First-principles data

With r²SCAN, we obtain for tetragonal MgIn2S4 (magnesium thioindate) (space group I-4) a density ρ of 3.54 g/cm^3. In the lab, MgIn2S4 (spinel, Fd-3m) shows a density of 4.132 g/cm³ (X-ray density).
With r²SCAN, we obtain for tetragonal UNi2B2 (space group I4/mmm) a density ρ of 10.47 g/cm^3, a cohesive energy of the solid of 5.75 eV atom⁻¹ and a Fermi-level density of states of 0.70 per eV per atom.
Calculations on Th2Sb2AsSe (space group P4mm) with PBEsol yield a density ρ of 9.27 g/cm^3 and a Fermi-level density of states of 0.27 per eV per atom.
Calculations on rhombohedral Ti2TaMo4 (space group R-3m) with r²SCAN yield a density ρ of 9.79 g/cm^3, an E_compound − E_competing phases of 5 meV/atom, a cohesive energy of the solid of 5.84 eV atom⁻¹ and a Fermi-level density of states of 1.01 per eV per atom.
Calculations on LiSrIBr2 (space group P63/mmc) with r²SCAN yield a density ρ of 3.75 g/cm^3, an E_compound − E_competing phases of 41 meV/atom and a cohesive energy of the solid of 3.43 eV atom⁻¹.
With r²SCAN, we obtain for orthorhombic Pt2AlTaO8 (space group Imm2) a density ρ of 9.48 g/cm^3, an E_compound − E_competing phases of 28 meV/atom and a cohesive energy of the solid of 5.69 eV atom⁻¹.
Calculations on orthorhombic Ta2B2O7(C2O4) (space group Amm2) with r2SCAN+rVV10 yield a density ρ of 3.23 g/cm^3 and a cohesive energy of the solid of 6.77 eV atom⁻¹.
With r²SCAN, we obtain for CsCl-type TaW a density ρ of 18.03 g/cm^3, an E_compound − E_competing phases of 9 meV/atom, a cohesive energy of the solid of 8.06 eV atom⁻¹ and a Fermi-level density of states of 0.78 per eV per atom.
With r²SCAN, we obtain for rhombohedral SrCdGe2O6 (space group R3) a density ρ of 6.10 g/cm^3, an E_compound − E_competing phases of 86 meV/atom and a cohesive energy of the solid of 4.76 eV atom⁻¹.
With LDA, we obtain for CsTa3Te3 (space group P21/m) a density ρ of 8.71 g/cm^3 and a Fermi-level density of states of 0.58 per eV per atom.
With r2SCAN+rVV10, we obtain for monoclinic KSb2 (space group C2/m) a density ρ of 4.16 g/cm^3, an E_compound − E_competing phases of 11 meV/atom and a cohesive energy of the solid of 2.55 eV atom⁻¹.
Calculations on trigonal LaZnGeI (space group P-3m1) with r2SCAN+D4 yield a density ρ of 5.72 g/cm^3 and an E_compound − E_competing phases of 21 meV/atom.
Calculations on orthorhombic NbNiP2 (space group Pnma) with r²SCAN yield a density ρ of 6.46 g/cm^3, an E_compound − E_competing phases of 11 meV/atom, a cohesive energy of the solid of 5.27 eV atom⁻¹ and a Fermi-level density of states of 0.31 per eV per atom. As measured, it has a density of 6.25 g/cm³ (orthorhombic, directly measured density).
With r²SCAN, we obtain for Ge4Ir6As4S9 (space group Cmc21) a density ρ of 8.54 g/cm^3, an E_compound − E_competing phases of 34 meV/atom and a cohesive energy of the solid of 4.78 eV atom⁻¹.
Calculations on La2TaON3 (space group I4mm) with PBEsol yield a density ρ of 8.38 g/cm^3.
With r²SCAN, we obtain for cubic BaTe4O12 (space group Im-3) a density ρ of 5.81 g/cm^3, a cohesive energy of the solid of 3.78 eV atom⁻¹ and a Fermi-level density of states of 0.084 per eV per atom.
Calculations on orthorhombic BeC2H6 (space group Ibam) with r2SCAN+D3 yield a density ρ of 1.00 g/cm^3 and an E_compound − E_competing phases of 113 meV/atom.
With r²SCAN, we obtain for orthorhombic CsLuCdTe3 (space group Cmcm) a density ρ of 5.92 g/cm^3, an E_compound − E_competing phases of -9 meV/atom and a cohesive energy of the solid of 3.40 eV atom⁻¹. When it is measured, the density is 6.106 g/cm³ (orthorhombic, calculated from X-ray cell).
With r2SCAN+rVV10, we obtain for monoclinic AcBiTe (space group P21/m) a density ρ of 8.84 g/cm^3, an E_compound − E_competing phases of -100 meV/atom, a cohesive energy of the solid of 4.40 eV atom⁻¹ and a Fermi-level density of states of 0.01 per eV per atom.
Calculations on orthorhombic LiNb2Se4 (space group Pmma) with r2SCAN+D4 yield a density ρ of 5.97 g/cm^3, an E_compound − E_competing phases of -5 meV/atom and a Fermi-level density of states of 0.35 per eV per atom.
Calculations on trigonal NaBaBiF6 (space group P3) with r²SCAN yield a density ρ of 5.87 g/cm^3, an E_compound − E_competing phases of 22 meV/atom and a cohesive energy of the solid of 4.41 eV atom⁻¹.
Calculations on orthorhombic PbLu2S4 (space group Pnma) with r²SCAN yield a density ρ of 6.91 g/cm^3, an E_compound − E_competing phases of -10 meV/atom and a cohesive energy of the solid of 5.19 eV atom⁻¹. Measurements on PbLu2S4 (phase not stated) find a density of 6.964 g/cm³ (orthorhombic, X-ray density).
Calculations on orthorhombic Na2SiN2 (space group Pbcn) with r²SCAN yield a density ρ of 2.74 g/cm^3 and a cohesive energy of the solid of 4.05 eV atom⁻¹.
Calculations on orthorhombic GeCl2 (germanous chloride) (space group Pbcn) with rev-vdW-DF2 yield a density ρ of 2.85 g/cm^3 and an E_compound − E_competing phases of 12 meV/atom.